Within PBEsol, LaOCl [P4/nmm] (at 4.5 GPa) is found to have a lowest optical phonon at the zone centre (negative if imaginary) of 126.0 cm⁻¹, a mean lattice thermal conductivity at 300 K of 8.545 W/(m K), a lattice thermal conductivity across the c axis at 300 K of 10.67 W/(m K), a lattice thermal conductivity along the c axis at 300 K of 4.305 W/(m K) and a mean lattice thermal conductivity at 300 K with a single isotope of each element of 8.668 W/(m K).